r2SCAN run on orthorhombic Sn5Pt3Ba2 [Ibam] finished: NN Pt–Sn separation = 2.70 Å, NN Ba–Sn separation = 3.40 Å
r2SCAN run on orthorhombic Al5IrFe4 [Pmmm] finished: NN Fe–Al separation = 2.48 Å, NN Ir–Al separation = 2.61 Å
r²SCAN+U run on LiNiAlF6 [P42nm] finished: NN Al–F separation = 1.81 Å, NN Li–F separation = 1.99 Å, NN Ni–F separation = 1.99 Å
r²SCAN+rVV10 run on trigonal PtLaI [P-3m1] finished: shortest Pt–Pt distance = 2.69 Å, NN La–Pt separation = 2.96 Å, NN La–I separation = 3.33 Å